[PET-MAD-S 1.6 (machine-learned potential)] Ti2PSe2 in R-3m, #166, 2D slab, layer number N = 1 (remark: doubtful: it includes the strain energy of another functional's geometry): energy of formation = -1.30 eV/atom
[r2SCAN] Cs2As3 in Fmmm, #69, neutral Cs self-interstitial, 30 atoms per supercell: largest shift of a host atom = 1.153 Å
[MACE-MPA-0 (machine-learned potential)] RhCo3Pt in R3m, (11-20) surface, 6.5 Å film: surface energy = 2.16 J/m2
[HSE06] ScB4 (100) surface in P4/mbm, #127, 10.4 Å thin film (remark: doubtful: it includes the strain energy of another functional's geometry): surface energy = 2.63 J/m2
[HSE06] ordered In0.4Al0.6As0.4Sb0.6 in Cm, #8: calculated widest gap near the Fermi level = 0.928 eV, calculated gap between filled and empty levels = 0.928 eV
[r2SCAN] CuAg4 (110) surface in Pmmm, #47, 6.8 Å thin film: calculated band gap = 0.00 eV
[r2SCAN-L] Zr8C3N4 in C2/m, neutral Zr vacancy (next to 3 C and 3 N), 30-atom cell, from the pure elements (remark: doubtful: it includes the strain energy of another functional's geometry): defect formation energy = 5.96 eV
[HISS] Bi5Y6Te (010) surface in C2/m, #12, 19.8 Å thin film: density of states within about 0.2 eV of the Fermi level = 0.255 states/eV per atom
[B1WC] Cd5MgSTe5 in P3m1, #156, neutral Te vacancy defect (site 4 of 5), 36 atoms per supercell: calculated widest gap near the Fermi level = 1.495 eV, calculated gap between filled and empty levels = 1.495 eV
[r2SCAN] Heusler GaMnCo2 in Fm-3m, #225, In substituting for Mn, on 1 of 8 sublattice sites: substitution energy = 1.62 eV
[PBEsol] NbVC in P3m1: density of states within about 0.4 eV of the Fermi level = 0.628 states/eV per atom
[r2SCAN+rVV10] TiCoSn in P63/mmc, (10-10) surface, 11.4 Å film: surface energy = 2.21 J/m2
[r2SCAN+rVV10] wolframite-type scandium tantalate in P2/c, #13, Ni substituting for Sc, on 1 of 8 sublattice sites: net spin moment of the cell = 3 μB, largest spin moment on one atom = 2.035 μB
[PBEsol] PdSrGe3 in I4mm, #107, Au substituting for Pd, on 1 of 5 sublattice sites: substitution energy = 0.72 eV
[PBEsol] Ra2ScPtO6 in Fm-3m, neutral Pt vacancy, 40-atom cell, from the pure elements: defect formation energy = 7.97 eV
[PBEsol] ilmenite-type magnesium metasilicate, Mn substituting for Si, on 1 of 8 sublattice sites: calculated widest gap near the Fermi level = 2.174 eV, calculated gap between filled and empty levels = 2.174 eV; vs expt.: undoped MgSiO3 (enstatite, Pbca): band gap = 8.8 eV (300 K, normal-incidence specular reflectance)
[r2SCAN] LiInS2 in Pna21, (100) surface, 3.4 Å film: electron affinity = 3.51 eV
[r2SCAN] AlCu4Sc in F-43m, #216, Sn substituting for Al, on 1 of 4 sublattice sites: density of states within about 0.4 eV of the Fermi level = 0.259 states/eV per atom
[HSE06] V8Cr in I4/mmm, (100) surface, 8.8 Å film (remark: doubtful: it includes the strain energy of another functional's geometry): surface energy = 2.49 J/m2
[r2SCAN+D3(BJ)] Pt4MgCa2Ge3 in C222, #21, neutral Ca vacancy defect, pure-element reservoirs, 30-atom supercell: defect formation energy = 3.55 eV
[HSE06] Al5NiCoRu3 (110) surface in P4mm, #99, 6.3 Å thin film (remark: doubtful: it includes the strain energy of another functional's geometry): surface energy = 2.34 J/m2
[r2SCAN] Pd6Fe2V in Fmmm, #69 (remark: doubtful): lattice constant a = 3.904 Å, lattice constant b = 11.20 Å, lattice constant c = 11.74 Å, density = 10.37 g/cm³, mean distance to the nearest neighbour = 2.624 Å, mean distance from Pd to its 12 nearest neighbours = 2.748 Å
[PBEsol] CsCl-type iron monosilicide, As substituting for Fe, on 1 of 16 sublattice sites: substitution energy = 5.42 eV
[rVV10] Cr2Se2ClI in Pmm2, sheet, 2 layers: largest spin moment on one atom = 2.921 μB
[r2SCAN+rVV10] wolframite-type magnesium molybdate (110) surface in P2/c, #13, 10.9 Å thin film: surface energy = 1.03 J/m2
[BEEF-vdW] RuMoGe4 (010) surface in P2_1/m, #11, 7.0 Å thin film (remark: doubtful: it includes the strain energy of another functional's geometry): surface energy = 1.23 J/m2
[MS-B86bl] AlScGe in P4/nmm, #129, Ta substituting for Sc, on 1 of 8 sublattice sites: density of states within about 0.4 eV of the Fermi level = 0.442 states/eV per atom
[HSE06] L12 Ir3Nb, Cd substituting for Ir, on 1 of 24 sublattice sites: density of states within about 0.4 eV of the Fermi level = 0.306 states/eV per atom
[HSE06] ordered FeSi0.75Ge0.25 in Im-3m, #229: calculated band gap = 0.00 eV
[HSE06] HgBa2PSb in P2_1/m, #11: calculated smallest direct gap = 0.844 eV, hole mass (harmonic mean over directions) = 0.168 m_e
[EAM (force field)] CuAuPd3 (001) surface in C2/c, #15, 8.9 Å thin film: surface energy = 1.40 J/m2
[PBEsol] Ru3Ta2 in I4/mmm, #139: density of states within about 0.4 eV of the Fermi level = 0.703 states/eV per atom